| compound | symmetry | theory | result |
|---|---|---|---|
| Cu2ZnF8 | P4/mcc | r²SCAN | V/N 11.8 A^3/atom |
| Al(TeO3)F | P21/c | r²SCAN | n(O 2p) per atom summed over filled states 5.1; barycentre of the filled part of the O 2p band referenced to the valence band edge Ev -2.82 eV; n(F 2p) per atom summed over filled states 5.7; barycentre of the filled part of the F 2p band referenced to the valence band edge Ev -4.58 eV |
| Sr3GeSe4 | Pmn21 | r²SCAN+rVV10 | effective mass of holes in the c direction 0.55 mₑ; m*h,b 0.56 mₑ; hole eff. mass (a direction) 6.0 mₑ |
| palladium indium oxide Pd2InO4 | I41/a | r²SCAN | Vzz(In) 12.0 ×10²¹ V/m²; electric field gradient asymmetry η at the indium nucleus 0.00; absolute value of eQV_zz/h at the indium nucleus 224 MHz; highest In NQR frequency 37.3 MHz; Vzz(O) -7.42 ×10²¹ V/m²; electric field gradient asymmetry η at the oxygen nucleus 0.37 |